[DFT (PBE)] Ca3Ni in Pnma, #62: density = 2.46 g/cm^3, formation energy with respect to competing phases = -4 meV per atom, cohesive energy of the solid = 2.70 eV per atom, total DOS at the Fermi energy = 0.62 per eV per atom
[DFT (PBE)] CsCr5Te6Se2 in C2/m: atomic volume = 26.5 Å3/atom